Within LDA, cubic Al3GaSb4 (space group P-43m) is found to have a GaSb–AlSb mixing energy (F-43m endmembers as reference) of 3.309 meV atom⁻¹.
AlGa3Sb4 (space group P-43m) was studied in LDA, where its GaSb–AlSb mixing energy (F-43m endmembers as reference) equals 2.711 meV atom⁻¹.